First-principles data

## YbPdPb (space group P-62m, No. 189)
BEEF-vdW results
density of states within about 0.2 eV of the Fermi level: 0.450 states/eV per atom

## ScZr4In(010) (space group Cmmm, No. 65), 7.1 Å thin film
r²SCAN+SOC results
density of states within about 0.2 eV of the Fermi level: 1.818 states/eV per atom

## Ti2TaCu6 (space group P6/mmm, No. 191)
hybrid DFT (HSE06) results
density of states within about 0.2 eV of the Fermi level: 0.393 states/eV per atom

## La3Ir(100) (space group Pnma, No. 62), 11.0 Å thin film
DFT (r2SCAN) results
density of states within about 0.2 eV of the Fermi level: 1.230 states/eV per atom

## ZrMo2SiC4(11-20) (space group P3m1, No. 156), 5.1 Å thin film
AM05 results
density of states within about 0.2 eV of the Fermi level: 0.307 states/eV per atom

## Pt4AgCu5, thin film exposing the (101) face, film thickness ca. 8 Å, Miller indices {501} in the underlying tetragonal lattice, Ru substitution at the outermost Cu positions
hybrid DFT (HSE06) results
density of states within about 0.2 eV of the Fermi level: 0.394 states/eV per atom
spin polarisation near the Fermi level: -3.27 %
largest spin moment on one atom: 1.956 μB

## La4AuAg2Ga(10-10) (space group R-3m, No. 166), 6.1 Å thin film
hybrid DFT (HSE06) results
density of states within about 0.2 eV of the Fermi level: 0.538 states/eV per atom

## VPt3 (space group P21/m), (001) surface, 8.9 Å film
DFT (PBEsol) results
density of states within about 0.2 eV of the Fermi level: 0.906 states/eV per atom
spin polarisation near the Fermi level: 24.46 %
largest spin moment on one atom: 0.752 μB